Computed values

rev-vdW-DF2 predicts that CH2OH adsorbed on Mo(110) precovered with 1.1 PhMe per nm² (1.75 nm² of surface per periodic cell) has a d(C_ads–Mo_surf), shortest of 2.33 Å, a d(O_ads–Mo_surf), shortest of 2.33 Å, a longest intra-adsorbate C-H bond length of 1.13 Å, a d(C–O) in the adsorbate of 1.48 Å and a d(O–H) in the adsorbate of 0.99 Å.